Calculated properties

According to PET-OMat-S (machine-learned potential), Al₂CLa₂Ru₂ (space group C2/m) has a shear modulus (VRH average) of 35.87 GPa, a Hill-averaged Young's modulus of 93.82 GPa, a Poisson's ratio from the Hill-averaged bulk and shear moduli of 0.308, a speed of sound (longitudinal, polycrystalline) of 4.500 km/s, a transverse elastic wave velocity in the polycrystal of 2.370 km/s and a Θ_D (elastic) of 289.3 K.
According to DFT-r2SCAN, Al₃As₂P (space group P-3m1) has a shear modulus (VRH average) of 47.98 GPa, a Hill-averaged Young's modulus of 123.5 GPa, a C11 of 158.5 GPa, a C12 of 62.60 GPa, a C13 of 69.57 GPa and a C33 of 150.3 GPa.
At the SevenNet-l3i5 (machine-learned potential) level, ordered Hg₀.₄Zn₀.₆Se₀.₄S₀.₂Te₀.₄ (space group P1) (ordered P1 structure with 59% unlike-atom pairs) shows a shear modulus (VRH average) of 16.64 GPa, a Hill-averaged Young's modulus of 44.53 GPa, a highest Γ-point phonon frequency of the simulation cell of 264.2 cm⁻¹, a relative energy taking the Cm atomic ordering with 46% unlike-species pairs as zero of 1.265 meV/atom, a Poisson's ratio from the Hill-averaged bulk and shear moduli of 0.338 and a speed of sound (longitudinal, polycrystalline) of 3.301 km/s.
At the PET-OMat-S (machine-learned potential) level, CuV4AlTe8 (space group P-42m) shows a shear modulus (VRH average) of 6.27 GPa, a Hill-averaged Young's modulus of 17.22 GPa, a C11 of 27.04 GPa, a C12 of 18.57 GPa, a C13 of 19.81 GPa and a C33 of 33.26 GPa.